acid hydrolysis of the Ta–O bond in the Ta2O5 cluster model TaO(OH)2-OTaO(OH)2 by aqueous H3O⁺, extra explicit H2O: 6, etchant: 1 mol/L, reaction type: hydrolysis by ωB97M-V/C-PCM//B3LYP-D4 (remark: this method missed its lab check; the metal has fewer neighbors than in many solids, so may react far more easily than its film; the metal may hold too few waters; ωB97M-V's barriers on metals are below measured ones; forms with a further bridge, which can be much lower, were left out) => ΔG‡(25 °C, largest rise from reactants or any earlier minimum) 130.9 kJ/mol, log10 of the per-bond transition state theory rate in s⁻¹ at 25 °C in 1 M etchant -10.1
bare InP(110) following fluorine adsorption, 2.7 × 10¹⁴ cm⁻² F added, 1.47 nm² supercell by r²SCAN+rVV10 (remark: a rebuilt layer, which a real surface needn't reach; from a provisional projection) => average In-P back-bond ICOHP before surface modification (bonds that stay intact, surface In that receives 1 added F) -4.35 eV, final-state average ICOHP of the unbroken back bonds to P of surface In atoms having 1 added F neighbours -4.76 eV